First-principles data

Compound & System & Functional & Remark & p contribution to the site's PAW-sphere spin magnetisation [electrons] \\
\hline
m-HfO2 & Sr_Hf-S_O associate, charge +1, spin 1/2, on the O site with 3 Hf at a mean 2.08 Å, about C1 symmetry, nucleus: O with 3 Hf at 2.04 to 2.13 Å, 2.55 Å from the atom with the most spin & HSE06 & this charge is never the stable one & 0.044 \\
monoclinic ZrO2 & substitutional vanadium on the Zr site, charge -2, spin 3/2, about C1 symmetry, nucleus: O with 2 Zr at 1.97 to 2.09 Å and 1 V at 2.05 Å, 2.05 Å from the atom with the most spin & HSE06 & - & -0.005 \\
α-Al2O3 & Pd_Al defect, charge -2, spin 1/2, about C1 symmetry, nucleus: O with 3 Al at 1.75 to 1.87 Å and 1 Pd at 2.13 Å, 2.13 Å from the atom with the most spin & HSE06 & - & 0.011 \\
wurtzite AlN & Be_Al defect, charge 0, spin 1/2, about C3v symmetry, nucleus: N with 1 Be at 1.72 Å and 3 Al at 1.89 to 1.91 Å, 3.23 Å from the atom with the most spin, mean of 3 alike & HSE06 & - & 0.018 \\